DFT results

According to r2SCAN+rVV10, In2BiTe (P4/mmm, No. 123) has a formation energy of -0.21 eV per atom. According to a calculation of effective masses (r2SCAN on HSE06's structure, without spin-orbit coupling), calcium orthostannate (Pbam, No. 55) has an electron density-of-states effective mass of 0.40 m_0, a DOS effective mass md* for holes of 6.74 m_0, a mean hole effective mass mh* of 3.07 m_0, a minimum energy separation to the next conduction band for states near the CBM of 1.30 eV, a minimum directional electron effective mass of 0.33 m_0 and an effective electron mass mn* in the direction of largest mass of 0.47 m_0.